Computed values

The Ru-F complex (substitutional Ru and off-center substitutional F on two Mo sites) in cubic Mo [Im-3m] (supercell of 108 sites, pair distance 2.66 Å, ideal sites 2.73 Å apart, 1 shared host neighbour, F with 4 neighbouring Mo) was studied in DFT (r2SCAN), where its shortest F-Mo distance equals 2.17 Å and its displacement of F off the lattice site equals 1.06 Å.